Calculated properties

compound; symmetry; functional; result
Fe4 Hf5 Nb1; P4/mmm, no. 123; r2SCAN; "slope of ln(magnetic moment) vs. ln(volume) 4.09; modulus of hydrostatic compression 143 GPa"
B10 Eu1 La2 O19; C2, no. 5; r2SCAN; "shortest B–O distance 1.35 Å; shortest La–O distance 2.32 Å; shortest Eu–O distance 2.42 Å"
Mg4 N5 Pu1; I4/m, no. 87; HSE06; theoretical E_gap 2.26 eV
Pd5RhSe12; C2/m; r²SCAN+rVV10; "mean atoms-in-molecules (AIM) basin volume for Pd 15.5 Å^3; mean atoms-in-molecules (AIM) basin volume for Rh 15.3 Å^3; mean atoms-in-molecules (AIM) basin volume for Se 23.4 Å^3"
Al1 Ni1 Pt2; P4/mmm, no. 123; r2SCAN; "absorptive part of the interband relative permittivity at 3 eV 14; absorptive part of the interband relative permittivity at 5 eV 6.5"
Cs1 Cu1 Gd2 S3 Te1; Cmcm, no. 63; r²SCAN+rVV10; "average Bader charge of Cs 0.79 e; average Bader charge of Gd 1.86 e; average Bader charge of Cu 0.46 e; average Bader charge of Te -1.25 e; average Bader charge of S -1.24 e"
CuP2Se; Pbca; r²SCAN+rVV10; incompressibility 49 GPa
Cs1 La1 S1 Te1; R3m, no. 160; r2SCAN; r2SCAN-calculated gap in the absence of spin-orbit effects 1.94 eV
Au4 Mg5 Rh1; P4/mmm, no. 123; r2SCAN; ΔH_f -0.60 eV atom⁻¹
Ag3Sc3HfS8; C2/m; r2SCAN; "K/G 2.34; speed of sound (longitudinal) 3.49 km/s; transverse acoustic velocity 1.82 km/s; average elastic wave velocity v_m 2.04 km/s; Debye temperature (Θ_D) 219 K; minimum lattice thermal conductivity κ_min 0.52 W m-1 K-1"
Bi1 Ca2 O6 Y1; R-3, no. 148; r2SCAN; incompressibility 124 GPa
Cu2 Pd6 Sb1; C2/m, no. 12; r2SCAN; "absorptive part of the interband relative permittivity at 0.5 eV 115; absorptive part of the interband relative permittivity at 0.75 eV 57; absorptive part of the interband relative permittivity at 1 eV 37; absorptive part of the interband relative permittivity at 1.25 eV 33; absorptive part of the interband relative permittivity at 1.5 eV 25; absorptive part of the interband relative permittivity at 2 eV 15"